Calculated properties

With r²SCAN, we obtain for an O atom (bonded to 3 In and 1 Zn; 3.75 Å from the defect) at interstitial H (charge -1; as H on metal; nearest metals In at 1.8 Å, Zn at 1.8 Å, Ga at 2.8 Å, In at 2.9 Å and Zn at 3.0 Å) in amorphous 4:2:3 indium-gallium-zinc oxide (remark: not checked against measurements; a learned potential made the glass; usually not the lowest form at this charge; without the cell's charged background, about 0.2 eV higher per unit of positive charge; with the core hole its sign may differ) an O 1s XPS binding energy shift (initial-state approximation) referenced to the mean of all O sites in the defect-free film of -0.37 eV and an initial-state ΔBE(O 1s) vs. the same atom without the defect of -0.10 eV.
Calculations on an O atom (bonded to 4 In; 3.26 Å from the defect) at an O vacancy (charge +2; the missing O was bonded to 2 In, 1 Ga and 1 Zn; nearest metals Zn at 1.9 Å, In at 2.3 Å, In at 2.5 Å, Ga at 2.5 Å and Ga at 3.6 Å) in amorphous 10:1:1 indium-gallium-zinc oxide with r²SCAN (remark: not checked against measurements; a learned potential made the glass; without the cell's charged background, about 0.2 eV higher per unit of positive charge; with the core hole its sign may differ) yield an O 1s XPS binding energy shift (initial-state approximation) referenced to the mean of all O sites in the defect-free film of 0.68 eV and an initial-state ΔBE(O 1s) vs. the same atom without the defect of 0.24 eV.
With r²SCAN, we obtain for an O atom (bonded to 1 In, 2 Ga and 1 Zn; 3.75 Å from the defect) at interstitial H (charge -1; as a hydroxyl; nearest metals Ga at 2.3 Å, Ga at 2.4 Å, Zn at 2.4 Å, In at 2.6 Å and Zn at 2.7 Å) in amorphous InGaZnO$_4$ (a-InGaZnO$_4$) (remark: not checked against measurements; a learned potential made the glass; it may ionize in a larger cell; metals trap two of the electrons, and in HSE06 such forms are almost never as stable as charge +1; includes a lasting rearrangement of the glass; without the cell's charged background, about 0.2 eV higher per unit of positive charge; with the core hole its sign may differ) an O 1s XPS binding energy shift (initial-state approximation) referenced to the mean of all O sites in the defect-free film of 0.34 eV and an initial-state ΔBE(O 1s) vs. the same atom without the defect of -0.21 eV.
Calculations on an O atom (bonded to 3 In and 1 Zn; 3.48 Å from the defect) at an O vacancy holding one H (charge -1; as H on metal; the missing O was bonded to 2 In and 1 Ga; nearest metals Ga at 1.5 Å, In at 1.7 Å, In at 2.3 Å, Ga at 3.8 Å and In at 3.9 Å) in amorphous In-Ga-Zn oxide (In:Ga:Zn = 2:1:1) with r²SCAN (remark: not checked against measurements; a learned potential made the glass; metals trap two of the electrons, and in HSE06 such forms are almost never as stable as charge +1; without the cell's charged background, about 0.2 eV higher per unit of positive charge; with the core hole its sign may differ) yield an O 1s XPS binding energy shift (initial-state approximation) referenced to the mean of all O sites in the defect-free film of 0.06 eV and an initial-state ΔBE(O 1s) vs. the same atom without the defect of -0.20 eV.
With r²SCAN, we obtain for an O atom (bonded to 3 In and 1 Zn; 3.20 Å from the defect) at an O vacancy (charge 0; the missing O was bonded to 1 In and 2 Ga; nearest metals Ga at 1.5 Å, Ga at 1.6 Å, In at 2.7 Å, Zn at 3.3 Å and In at 3.5 Å) in amorphous 1:3:2 indium-gallium-zinc oxide (remark: not checked against measurements; a learned potential made the glass; with the core hole its sign may differ) an O 1s XPS binding energy shift (initial-state approximation) referenced to the mean of all O sites in the defect-free film of -0.04 eV and an initial-state ΔBE(O 1s) vs. the same atom without the defect of 0.07 eV.
Calculations on an O atom (bonded to 2 In, 1 Ga and 1 Zn; 3.18 Å from the defect) at interstitial H (charge +1; as a hydroxyl; nearest metals In at 2.3 Å, Ga at 2.6 Å, In at 2.6 Å, In at 2.7 Å and Ga at 2.9 Å) in amorphous 2:2:1 indium-gallium-zinc oxide with r²SCAN (remark: not checked against measurements; a learned potential made the glass; without the cell's charged background, about 0.2 eV higher per unit of positive charge; with the core hole its sign may differ) yield an O 1s XPS binding energy shift (initial-state approximation) referenced to the mean of all O sites in the defect-free film of -0.36 eV and an initial-state ΔBE(O 1s) vs. the same atom without the defect of -0.12 eV.
Calculations on an O atom (bonded to 2 In and 1 Zn; 2.81 Å from the defect) at an O vacancy holding one H (charge +1; as H on metal; the missing O was bonded to 1 In, 1 Ga and 1 Zn; nearest metals Ga at 1.8 Å, Zn at 1.9 Å, In at 2.2 Å, In at 3.5 Å and Ga at 3.5 Å) in amorphous 2:1:2 indium-gallium-zinc oxide with r²SCAN (remark: not checked against measurements; a learned potential made the glass; without the cell's charged background, about 0.2 eV higher per unit of positive charge; with the core hole its sign may differ) yield an O 1s XPS binding energy shift (initial-state approximation) referenced to the mean of all O sites in the defect-free film of -0.74 eV and an initial-state ΔBE(O 1s) vs. the same atom without the defect of 0.15 eV.
Calculations on an O atom (bonded to 4 In; 3.28 Å from the defect) at interstitial H (charge -1; as a hydroxyl; nearest metals Zn at 2.6 Å, In at 2.8 Å, In at 2.9 Å, In at 3.1 Å and In at 3.1 Å) in amorphous 5:1:3 indium-gallium-zinc oxide with r²SCAN (remark: not checked against measurements; a learned potential made the glass; metals trap two of the electrons, and in HSE06 such forms are almost never as stable as charge +1; includes a lasting rearrangement of the glass; without the cell's charged background, about 0.2 eV higher per unit of positive charge; with the core hole its sign may differ) yield an O 1s XPS binding energy shift (initial-state approximation) referenced to the mean of all O sites in the defect-free film of -0.60 eV and an initial-state ΔBE(O 1s) vs. the same atom without the defect of 0.01 eV.
With r²SCAN, we obtain for an O atom (bonded to 2 In and 2 Zn; 3.41 Å from the defect) at an O vacancy (charge +2; the missing O was bonded to 4 In; nearest metals In at 2.1 Å, In at 2.2 Å, In at 2.4 Å, In at 2.8 Å and Zn at 3.0 Å) in amorphous indium zinc oxide with an atomic In:Zn ratio of 1:2 (remark: not checked against measurements; a learned potential made the glass; includes a lasting rearrangement of the glass; without the cell's charged background, about 0.2 eV higher per unit of positive charge; with the core hole its sign may differ) an O 1s XPS binding energy shift (initial-state approximation) referenced to the mean of all O sites in the defect-free film of 0.19 eV and an initial-state ΔBE(O 1s) vs. the same atom without the defect of -0.04 eV.
With r²SCAN, we obtain for an O atom (bonded to 1 In, 1 Ga and 1 Zn; 2.93 Å from the defect) at an O vacancy holding one H (charge +1; as H on metal; the missing O was bonded to 2 In, 1 Ga and 1 Zn; nearest metals In at 2.1 Å, In at 2.3 Å, Ga at 2.3 Å, Zn at 3.0 Å and Zn at 3.4 Å) in amorphous 2:1:3 indium-gallium-zinc oxide (remark: not checked against measurements; a learned potential made the glass; without the cell's charged background, about 0.2 eV higher per unit of positive charge; with the core hole its sign may differ) an O 1s XPS binding energy shift (initial-state approximation) referenced to the mean of all O sites in the defect-free film of 0.19 eV and an initial-state ΔBE(O 1s) vs. the same atom without the defect of 0.04 eV.
With r²SCAN, we obtain for an O atom (bonded to 4 Zn; to 3 Zn without the defect; 3.12 Å from the defect) at interstitial H (charge +1; as a hydroxyl; nearest metals Zn at 2.3 Å, In at 2.5 Å, Zn at 2.7 Å, Zn at 2.7 Å and Zn at 2.8 Å) in amorphous indium zinc oxide with an atomic In:Zn ratio of 1:3 (remark: not checked against measurements; a learned potential made the glass; includes a lasting rearrangement of the glass; without the cell's charged background, about 0.2 eV higher per unit of positive charge; with the core hole its sign may differ) an O 1s XPS binding energy shift (initial-state approximation) referenced to the mean of all O sites in the defect-free film of 0.13 eV and an initial-state ΔBE(O 1s) vs. the same atom without the defect of 0.22 eV.
Calculations on an O atom (bonded to 2 In and 1 Zn; to 2 In and 2 Zn without the defect; 3.07 Å from the defect) at an O vacancy holding one H (charge +1; as H on metal; the missing O was bonded to 3 In and 1 Zn; nearest metals Zn at 1.7 Å, In at 2.2 Å, In at 2.5 Å, In at 2.6 Å and In at 3.4 Å) in amorphous 3:1:2 indium-gallium-zinc oxide with r²SCAN (remark: not checked against measurements; a learned potential made the glass; includes a lasting rearrangement of the glass; without the cell's charged background, about 0.2 eV higher per unit of positive charge; with the core hole its sign may differ) yield an O 1s XPS binding energy shift (initial-state approximation) referenced to the mean of all O sites in the defect-free film of 0.08 eV and an initial-state ΔBE(O 1s) vs. the same atom without the defect of -0.39 eV.
Calculations on an O atom (bonded to 4 In; 3.14 Å from the defect) at an O vacancy (charge 0; the missing O was bonded to 4 In; nearest metals In at 2.0 Å, In at 2.0 Å, In at 2.4 Å, In at 2.7 Å and In at 4.0 Å) in amorphous In$_2$O$_3$ (a-In$_2$O$_3$) with r²SCAN (remark: not checked against measurements; a learned potential made the glass; it may ionize in a larger cell; with the core hole its sign may differ) yield an O 1s XPS binding energy shift (initial-state approximation) referenced to the mean of all O sites in the defect-free film of 0.42 eV and an initial-state ΔBE(O 1s) vs. the same atom without the defect of 0.00 eV.
Calculations on an O atom (bonded to 2 Ga and 1 Zn; 2.76 Å from the defect) at an O vacancy holding one H (charge +1; as H on metal; the missing O was bonded to 2 Ga and 2 Zn; nearest metals Ga at 1.8 Å, Zn at 2.1 Å, Ga at 2.4 Å, Zn at 2.6 Å and Ga at 3.4 Å) in amorphous gallium zinc oxide with an atomic Ga:Zn ratio of 2:1 with r²SCAN (remark: not checked against measurements; a learned potential made the glass; without the cell's charged background, about 0.2 eV higher per unit of positive charge; with the core hole its sign may differ) yield an O 1s XPS binding energy shift (initial-state approximation) referenced to the mean of all O sites in the defect-free film of -0.25 eV and an initial-state ΔBE(O 1s) vs. the same atom without the defect of 0.33 eV.
With r²SCAN, we obtain for an O atom (bonded to 2 In, 1 Ga and 1 Zn; 2.84 Å from the defect) at interstitial H (charge -1; as H on metal; nearest metals In at 1.8 Å, Ga at 1.9 Å, In at 2.8 Å, In at 3.0 Å and In at 3.2 Å) in amorphous 3:1:1 indium-gallium-zinc oxide (remark: not checked against measurements; a learned potential made the glass; usually not the lowest form at this charge; without the cell's charged background, about 0.2 eV higher per unit of positive charge; with the core hole its sign may differ) an O 1s XPS binding energy shift (initial-state approximation) referenced to the mean of all O sites in the defect-free film of -0.20 eV and an initial-state ΔBE(O 1s) vs. the same atom without the defect of -0.11 eV.
With r²SCAN, we obtain for an O atom (bonded to 3 In and 1 Zn; 2.83 Å from the defect) at an O vacancy (charge 0; the missing O was bonded to 1 In and 3 Zn; nearest metals Zn at 1.5 Å, Zn at 1.7 Å, In at 1.9 Å, Zn at 2.5 Å and Zn at 3.6 Å) in amorphous 1:1:4 indium-gallium-zinc oxide (remark: not checked against measurements; a learned potential made the glass; with the core hole its sign may differ) an O 1s XPS binding energy shift (initial-state approximation) referenced to the mean of all O sites in the defect-free film of 0.13 eV and an initial-state ΔBE(O 1s) vs. the same atom without the defect of 0.11 eV.
With r²SCAN, we obtain for an O atom (of a hydroxyl; neighbours Zn at 1.90 Å (which has 4 O), In at 2.34 Å (4 O); H at 0.971 Å; 0.97 Å from the defect) at interstitial H (charge -1; as a hydroxyl; nearest metals Zn at 2.3 Å, Zn at 2.4 Å, In at 2.7 Å, In at 2.7 Å and In at 3.1 Å) in amorphous 5:1:6 indium-gallium-zinc oxide (remark: not checked against measurements; a learned potential made the glass; metals trap two of the electrons, and in HSE06 such forms are almost never as stable as charge +1; includes a lasting rearrangement of the glass; without the cell's charged background, about 0.2 eV higher per unit of positive charge; with the core hole its sign may differ) an O 1s XPS binding energy shift (initial-state approximation) referenced to the mean of all O sites in the defect-free film of 0.02 eV and an initial-state ΔBE(O 1s) vs. the same atom without the defect of 0.19 eV.
With r²SCAN, we obtain for an O atom (bonded to 1 In and 2 Ga; 3.02 Å from the defect) at an O vacancy (charge 0; the missing O was bonded to 3 Ga; nearest metals Ga at 1.5 Å, Ga at 1.7 Å, Ga at 2.5 Å, In at 3.0 Å and Ga at 3.3 Å) in amorphous In-Ga oxide (In:Ga = 1:1) (remark: not checked against measurements; a learned potential made the glass; with the core hole its sign may differ) an O 1s XPS binding energy shift (initial-state approximation) referenced to the mean of all O sites in the defect-free film of -0.14 eV and an initial-state ΔBE(O 1s) vs. the same atom without the defect of -0.07 eV.
With r²SCAN, we obtain for an O atom (bonded to 3 In and 1 Zn; 2.89 Å from the defect) at an O vacancy (charge 0; the missing O was bonded to 2 In and 2 Zn; nearest metals Zn at 1.7 Å, In at 1.7 Å, In at 2.3 Å, Zn at 3.0 Å and Ga at 3.5 Å) in amorphous In-Ga-Zn oxide (In:Ga:Zn = 1:1:2) (remark: not checked against measurements; a learned potential made the glass; the structure isn't a minimum in HSE06; with the core hole its sign may differ) an O 1s XPS binding energy shift (initial-state approximation) referenced to the mean of all O sites in the defect-free film of 0.24 eV and an initial-state ΔBE(O 1s) vs. the same atom without the defect of -0.02 eV.
With r²SCAN, we obtain for an O atom (bonded to 2 In and 1 Zn; 2.55 Å from the defect) at interstitial H (charge -1; as a hydroxyl; nearest metals Zn at 2.5 Å, Zn at 2.5 Å, Zn at 2.5 Å, Ga at 3.2 Å and Ga at 3.2 Å) in amorphous 1:2:1 indium-gallium-zinc oxide (remark: not checked against measurements; a learned potential made the glass; metals trap two of the electrons, and in HSE06 such forms are almost never as stable as charge +1; includes a lasting rearrangement of the glass; without the cell's charged background, about 0.2 eV higher per unit of positive charge; with the core hole its sign may differ) an O 1s XPS binding energy shift (initial-state approximation) referenced to the mean of all O sites in the defect-free film of -0.03 eV and an initial-state ΔBE(O 1s) vs. the same atom without the defect of 0.02 eV.
With r²SCAN, we obtain for an O atom (bonded to 3 Ga; 2.60 Å from the defect) at interstitial H (charge -1; as H on metal; nearest metals Ga at 1.5 Å, Zn at 1.7 Å, Ga at 2.9 Å, Ga at 3.3 Å and Ga at 3.4 Å) in amorphous 1:4:1 indium-gallium-zinc oxide (remark: not checked against measurements; a learned potential made the glass; usually not the lowest form at this charge; without the cell's charged background, about 0.2 eV higher per unit of positive charge; with the core hole its sign may differ) an O 1s XPS binding energy shift (initial-state approximation) referenced to the mean of all O sites in the defect-free film of 0.13 eV and an initial-state ΔBE(O 1s) vs. the same atom without the defect of 0.01 eV.
With r²SCAN, we obtain for an O atom (bonded to 3 In; 3.36 Å from the defect) at an O vacancy holding one H (charge -1; as H on metal; the missing O was bonded to 4 In; nearest metals Ga at 1.6 Å, In at 2.2 Å, In at 2.3 Å, In at 2.6 Å and In at 3.7 Å) in amorphous indium gallium oxide with an atomic In:Ga ratio of 3:1 (remark: not checked against measurements; a learned potential made the glass; it may ionize in a larger cell; metals trap two of the electrons, and in HSE06 such forms are almost never as stable as charge +1; without the cell's charged background, about 0.2 eV higher per unit of positive charge; with the core hole its sign may differ) an O 1s XPS binding energy shift (initial-state approximation) referenced to the mean of all O sites in the defect-free film of 0.04 eV and an initial-state ΔBE(O 1s) vs. the same atom without the defect of 0.15 eV.
With r²SCAN, we obtain for an O atom (bonded to 4 Zn; 3.52 Å from the defect) at interstitial H (charge -1; as a hydroxyl; nearest metals Zn at 2.4 Å, Zn at 2.4 Å, Zn at 2.6 Å, Zn at 2.8 Å and Zn at 2.9 Å) in amorphous indium zinc oxide with an atomic In:Zn ratio of 1:5 (remark: not checked against measurements; a learned potential made the glass; it may ionize in a larger cell; metals trap two of the electrons, and in HSE06 such forms are almost never as stable as charge +1; includes a lasting rearrangement of the glass; without the cell's charged background, about 0.2 eV higher per unit of positive charge; with the core hole its sign may differ) an O 1s XPS binding energy shift (initial-state approximation) referenced to the mean of all O sites in the defect-free film of 0.37 eV and an initial-state ΔBE(O 1s) vs. the same atom without the defect of 0.03 eV.